When an O atom (bonded to 2 In, 1 Ga and 1 Zn; 3.88 Å from the defect) at interstitial H (charge -1; as H on metal; nearest metals Zn at 1.6 Å, In at 1.8 Å, In at 3.2 Å, In at 3.4 Å and Ga at 3.5 Å) in amorphous In-Ga-Zn-O (In:Ga:Zn = 2:1:1) is calculated with HSE06 on r2SCAN geometries (remark: such values missed their lab check; a learned potential made the glass; usually not the lowest form at this charge; includes a lasting rearrangement of the glass), the NQCC C_Q for ¹⁷O is -1.43 MHz.

When an O atom (neighbours Zn at 2.06 Å (which has 4 O), In at 2.11 Å (5 O), In at 2.15 Å (5 O), In at 2.24 Å (6 O); 2.32 Å from the defect) at an O vacancy (charge +2; the missing O was bonded to 2 In, 1 Ga and 1 Zn; nearest metals In at 2.3 Å, In at 2.3 Å, Zn at 2.5 Å, Ga at 2.9 Å and Ga at 3.2 Å) in amorphous InGaZnO4 is calculated with LAK on r2SCAN geometries (remark: such values missed their lab check; a learned potential made the glass; the sign means little, as η is near 1), the NQCC C_Q for ¹⁷O is -1.87 MHz and the quadrupolar asymmetry parameter ηQ is 0.76.

We ran LAK on r2SCAN geometries on an O atom (bonded to 2 In and 1 Ga; 2.71 Å from the defect) at an O vacancy holding one H (charge +1; as H on metal; the missing O was bonded to 1 In and 2 Ga; nearest metals Ga at 1.8 Å, Ga at 2.2 Å, In at 2.5 Å, Ga at 2.8 Å and In at 3.6 Å) in amorphous oxide of In and Ga in the atomic ratio 1:1 (remark: such values missed their lab check; a learned potential made the glass) and found that its NQCC C_Q for ¹⁷O is 4.93 MHz.

When an O atom (bonded to 3 In and 1 Zn; 2.76 Å from the defect) at an O vacancy (charge 0; the missing O was bonded to 1 In and 3 Zn; nearest metals In at 1.7 Å, Zn at 2.0 Å, Zn at 2.3 Å, Zn at 2.5 Å and Zn at 3.4 Å) in amorphous In-Ga-Zn-O (In:Ga:Zn = 3:1:2) is calculated with LAK on r2SCAN geometries (remark: such values missed their lab check; a learned potential made the glass; it may ionize in a larger cell), the NQCC C_Q for ¹⁷O is -3.04 MHz.